DFT results

formula	symmetry	system	theory	result
Ru2CoCuAl2	P4/mmm	-	SevenNet-0 (machine-learned potential)	volume 13 Å³/atom
wurtzite GaAs	P6_3mc	uniaxial strain ∥ [11-20]: -2.25%, transverse dimensions constant	r2SCAN meta-GGA	lowest optical phonon at the zone centre (negative if imaginary) 58.60 cm⁻¹
In3AgSn	Cm	-	DFT (PBE)	volume 26 Å³/atom
trigonal WReS3Se	P3m1	-	PBE+D3(BJ)	density of states within about 0.4 eV of the Fermi level 0.408 states/eV per atom
rhombohedral Ta2Nb2WC5	R-3m	-2% biaxial strain parallel to (0001)	DFT (PBE)	calculated band gap 0.0 eV
tetragonal YGe2NbO8	I-4	-	HSE06@PBE	calculated band gap 4.9 eV
rhombohedral Ba4HgCdSn2	R-3m	-	DFT (PBE)	volume 38 Å³/atom
cubic Sc2MgTl	Fm-3m	in the unit cell of Li2MgTl	PET-OMat-S (machine-learned potential)	lowest optical phonon at the zone centre (negative if imaginary) 167.7 cm⁻¹
monoclinic In8N7As	Cm	+1% biaxial strain parallel to (100)	DFT (PBE)	lattice constant a 24.70 Å; lattice constant b 3.665 Å; lattice constant c 6.467 Å; density 6.412 g/cm³; mean distance to the nearest neighbour 2.219 Å; shortest distance from As to its first shell of neighbours 2.534 Å
orthorhombic Pb2CoF6	Cmce	-	PBE+U	formation energy -2.5 eV/atom
SnSi4Ge5	R3m	-1% biaxial strain in the (10-10) plane	AM05	calculated band gap 0.0 eV
monoclinic Ta8Nb2C5	C2/m	-	DFT (PBEsol)	lowest optical phonon at the zone centre (negative if imaginary) 82.91 cm⁻¹
rhombohedral InGa2AlO6	R3	uniaxially strained by -2% along [0001]	mBJ	calculated smallest direct gap 4.495 eV
orthorhombic RuP2	Pnnm	in the unit cell of RuAs2	DFT (PBE)	bulk modulus 78 GPa
cubic Ag2SeBr6	Fm-3m	-	DFT-LDA	hole mass (harmonic mean over directions) 0.962 m_e
H4MnO2BrCl	Cm	-	DFT (PBE)	lattice constant a 8.337 Å; lattice constant b 8.818 Å; lattice constant c 3.852 Å; density 2.511 g/cm³; mean distance to the nearest neighbour 1.409 Å; β of the conventional cell 105.5 °